DFT results

tetragonal V2Pd9Au (P4/mmm, No. 123); r²SCAN; V 3d orbital occupancy per atom: 3.6; vanadium 3d band centre (filled states only, Fermi level at zero): -2.03 eV; Pd 4d orbital occupancy per atom: 9.3; palladium 4d band centre (filled states only, Fermi level at zero): -2.87 eV; Au 5d orbital occupancy per atom: 9.7; gold 5d band centre (filled states only, Fermi level at zero): -4.08 eV